Calculated properties

crystal & case & method & remark & result \\
\hline
dissociation of adsorbed cyclo[CCCH2CH2CHCHCH2CH] into cyclo[CCCH2CH2CCHCH2CH]* and H* on Ru(0001) & - & harmonic transition-state theory on RPBE//rev-vdW-DF2 & - & log10 of the forward rate constant in s⁻¹ (200 °C) 10.3; log10 of the forward rate constant in s⁻¹ (300 °C) 10.9; log10 of the forward rate constant in s⁻¹ (400 °C) 11.2; log10 of the backward rate constant in s⁻¹ (300 °C, per site at unit coverages) 8.9 \\
elementary step SiF4* → SiF3* + F* on Si-covered Mo(321) with 16.2 preadsorbed Si atoms per nm² & periodic surface cell of 1.11 square nanometres & harmonic transition-state theory on RPBE//rev-vdW-DF2 & the reactant is unbound in this method, so this means little & log10 of the forward rate constant in s⁻¹ (200 °C) -3.6; log10 of the forward rate constant in s⁻¹ (300 °C) -0.9; log10 of the forward rate constant in s⁻¹ (400 °C) 1.0 \\